Simulation summary

formula  space group  theory  remark  result
FeZn2  Cmcm  HSE06  -  formation energy -0.02 eV/atom
Ta3AlB8  P6/mmm  HSE06  -  density of states within about 0.4 eV of the Fermi level 0.203 states/eV per atom
Pd₆InSb  P-6m2, hexagonal  r2SCAN  -  volume 16.1 Å³/atom
CsLiTe  Pnma, orthorhombic  r2SCAN  doubtful  hole mass (harmonic mean over directions) 1.347 m_e